| Formula | Space group | Case | Method | Remark | Result |
|---|---|---|---|---|---|
| Mo₂NZr | P4/nmm, no. 129 | same cell size and shape as ZrNb₂N | HSE | - | calculated energy gap 0.0 eV |
| SrCaLa4In2N2 | I4/mmm | +1.2% uniaxial strain along [110] | r²SCAN | - | mean strain normal to the load axis -0.293 % |
| ordered In₀.₇₅Al₀.₂₅P₀.₇₅Sb₀.₂₅ | R3m, no. 160 | - | GGA-PBEsol | - | Voigt–Reuss–Hill shear modulus 27.19 GPa; Hill-averaged Young's modulus 70.99 GPa; stiffness matrix element C11 98.19 GPa; stiffness matrix element C12 43.87 GPa; stiffness matrix element C13 36.47 GPa; stiffness matrix element C33 117.2 GPa |
| rutile MgF2 | P42/mnm | started as Pnnm | r²SCAN | - | total energy with respect to the rutile-type structure 0.00 meV/atom |
| AgMg₂Pt | Fm-3m, no. 225 | - | DFT-LDA | - | volume 16 Å³/atom |
| HgPb₅Te₆ | C2/m, no. 12 | - | HSE | doubtful: the gap is so narrow that the bands may be crossed or inverted | calculated smallest direct gap 1.021 eV |
| AgBaGa₃ | I4mm, no. 107 | +0.8% biaxial strain parallel to (001) | r²SCAN | - | lowest optical phonon frequency at Γ (imaginary shown as negative) 63.90 cm-1 |
| HfS₇SeSn₃ | P3m1, no. 156 | - | HSE | doubtful: it includes the strain energy of another functional's geometry | E_form -0.7 eV per atom |
| CInTa₂ | R3m, no. 160 | - | r²SCAN | - | volume 15 Å³/atom |
| L10 FeNi | P4/mmm, no. 123 | sheared by +2.4% between the [001] and [100] axes | GGA-PBEsol | - | lowest optical phonon frequency at Γ (imaginary shown as negative) 209.7 cm-1 |
| B₂BaGeO₆ | R-3, no. 148 | +0.75% strain applied along the [0001] axis | r2SCAN+D3(BJ) | - | calculated smallest direct gap 5.273 eV |
| LuNi₂P₂ | P-3m1, no. 164 | - | r²SCAN | - | D_calc 7.827 g cm⁻³; mean nearest-neighbor separation 2.322 Å; lattice parameter a 3.750 Å; lattice constant c 6.171 Å; mean Lu-site bond distance (CN = 6) 2.758 Å |
| Bi₃In₄S₁₂Sb | Pm, no. 6 | - | GGA-PBEsol | - | electron effective mass m* 0.37 m_e |
| MgGa2Se4 | R-3m | - | PET-OMAD-S+D3(BJ) (machine-learned potential) | - | stiffness matrix element C44 15.63 GPa; Poisson's ratio (Voigt–Reuss–Hill average) 0.296 |
| ScAlN2 | P-4m2 | -1% biaxial strain in the (001) plane | SCAN | - | E_strain 1.465 meV/atom; mean in-plane stress σ_∥ (positive = tensile) -1.821 GPa |
| B1 MgSe | - | -1.2% strain applied along the [001] axis | r²SCAN | - | volume 20 Å³/atom |